crystal; symmetry; system; functional; result
orthorhombic Ba5Ga6O14; Cmc21, no. 36; temperature: 300; PBEsol; "share of the heat-carrying phonons' scattering that is by four-phonon collisions at 300 K by the Boltzmann equation in PBEsol 5.0 %; free path beyond which half of the heat is carried at 300 K by the Boltzmann equation in PBEsol 13.6 nm"
orthorhombic Ni3(AsO4)2; -; temperature: 300, grain: 50; PBEsol; "share of the heat-carrying phonons' scattering that is by four-phonon collisions at 300 K by the Boltzmann equation in PBEsol 3.0 %; free path beyond which half of the heat is carried at 300 K by the Boltzmann equation in PBEsol 81.7 nm"
NaLa4S5; I4/m; temperature: 300; PBEsol; "share of the heat-carrying phonons' scattering that is by four-phonon collisions at 300 K by the Boltzmann equation in PBEsol 14.7 %; free path beyond which half of the heat is carried at 300 K by the Boltzmann equation in PBEsol 114.9 nm"
YAG (Y3Al5O12); -; temperature: 300; PBEsol; share of the heat-carrying phonons' scattering that is by four-phonon collisions at 300 K by the Boltzmann equation in PBEsol 2.5 %
tetragonal In2BiAs; I-42d, no. 122; temperature: 300; PBEsol; "share of the heat-carrying phonons' scattering that is by four-phonon collisions at 300 K by the Boltzmann equation in PBEsol 25.6 %; free path beyond which half of the heat is carried at 300 K by the Boltzmann equation in PBEsol 157.9 nm"
GdCu6O8I; Fm-3m; temperature: 300; PBEsol; "share of the heat-carrying phonons' scattering that is by four-phonon collisions at 300 K by the Boltzmann equation in PBEsol 6.0 %; free path beyond which half of the heat is carried at 300 K by the Boltzmann equation in PBEsol 66.6 nm"
Cd3MnTe4; I-42m; temperature: 300; PBEsol; "share of the heat-carrying phonons' scattering that is by four-phonon collisions at 300 K by the Boltzmann equation in PBEsol 32.3 %; free path beyond which half of the heat is carried at 300 K by the Boltzmann equation in PBEsol 192.0 nm"
orthorhombic YCrB4; Pbam, no. 55; temperature: 300; PBEsol; "share of the heat-carrying phonons' scattering that is by four-phonon collisions at 300 K by the Boltzmann equation in PBEsol 1.1 %; free path beyond which half of the heat is carried at 300 K by the Boltzmann equation in PBEsol 291.6 nm"
tetragonal Ag2CdGeTe4; I-4, no. 82; temperature: 300; PBEsol; "share of the heat-carrying phonons' scattering that is by four-phonon collisions at 300 K by the Boltzmann equation in PBEsol 26.5 %; free path beyond which half of the heat is carried at 300 K by the Boltzmann equation in PBEsol 54.4 nm"
monoclinic Ag2In2Te3Se; C2, no. 5; temperature: 300; PBEsol; "share of the heat-carrying phonons' scattering that is by four-phonon collisions at 300 K by the Boltzmann equation in PBEsol 26.2 %; free path beyond which half of the heat is carried at 300 K by the Boltzmann equation in PBEsol 117.9 nm"
Ni2SiO4; Fd-3m; temperature: 300; PBEsol; "share of the heat-carrying phonons' scattering that is by four-phonon collisions at 300 K by the Boltzmann equation in PBEsol 3.4 %; free path beyond which half of the heat is carried at 300 K by the Boltzmann equation in PBEsol 87.4 nm"